DFT results

Q: What does DFT (PBEsol) give for a single Mo adatom on one pseudomorphic layer of Co grown on Cu(100) (remark: not checked against measurements; the adatom is metastable, as it's lower once it enters or rearranges the surface; the added element's arrangement is assumed)?
A: The hopping diffusion barrier in the easiest direction is 0.893 eV and the barrier for exchange with a surface atom is 0.495 eV.

Q: What does RPBE give for a single Mo adatom on one layer of pseudomorphic W on Ru(0001) (remark: not checked against measurements; the added element's arrangement is assumed)?
A: The hopping diffusion barrier in the easiest direction is 0.256 eV.

Task: estimate the r2SCAN+rVV10 result for a lone boron adatom on monolayer MoS2 (remark: this method missed its lab check on barriers; the adatom is metastable, as it's lower once it enters or rearranges the surface; it may sink or react before it hops).
Answer: hopping diffusion barrier in the easiest direction 0.437 eV

Task: estimate the RPBE result for a single Co adatom on Mo(110) (remark: the same calculation in r2SCAN+rVV10 missed its lab check on barriers; functionals disagree on its spin).
Answer: hopping diffusion barrier in the easiest direction 0.442 eV

Task: estimate the RPBE result for a single Ru adatom on the Co(0001) surface alloy with 25 at.% Al in the outermost layer (remark: not checked against measurements; the added element's arrangement is assumed).
Answer: hopping diffusion barrier in the easiest direction 0.576 eV

Task: estimate the rev-vdW-DF2 result for one Mo adatom on Si(111):F (one F on each surface Si) (remark: the same calculation in r2SCAN+rVV10 missed its lab check on barriers; the adatom is metastable, as it's lower once it enters or rearranges the surface; it may sink or react before it hops; functionals disagree on its spin; an idealized termination).
Answer: hopping diffusion barrier in the easiest direction 1.095 eV

Task: estimate the RPBE result for a lone copper adatom on otherwise adsorbate-free β-Mo2N(001) (remark: the same calculation in r2SCAN+rVV10 missed its lab check on barriers).
Answer: hopping diffusion barrier in the easiest direction 0.836 eV and hopping diffusion barrier in the second easiest direction 0.921 eV

Q: What does rev-vdW-DF2 give for an adsorbed Al monomer on graphene (remark: the same calculation in r2SCAN+rVV10 missed its lab check on barriers)?
A: The hopping diffusion barrier in the easiest direction is 0.093 eV.

Task: estimate the DFT (PBEsol) result for a single Mo adatom on the Ta(110) surface alloy with 25 at.% Cr in the outermost layer (remark: not checked against measurements; the added element's arrangement is assumed).
Answer: hopping diffusion barrier in the easiest direction 1.704 eV and barrier for exchange with a surface atom 0.644 eV

Q: What does HSE06//r2SCAN+rVV10 give for a single O adatom on bare α-Al2O3(0001) (remark: the same calculation in r2SCAN+rVV10 missed its lab check on barriers)?
A: The hopping diffusion barrier in the easiest direction is 1.454 eV.

Q: What does r2SCAN+rVV10 give for a single W adatom on a (1×1) Nb bilayer on W(110) (remark: not checked against measurements; the added element's arrangement is assumed)?
A: The hopping diffusion barrier in the easiest direction is 0.372 eV.

Q: What does rev-vdW-DF2 give for a Rh adatom on bare MgO(100) (remark: the same calculation in r2SCAN+rVV10 missed its lab check on barriers)?
A: The hopping diffusion barrier in the easiest direction is 0.138 eV.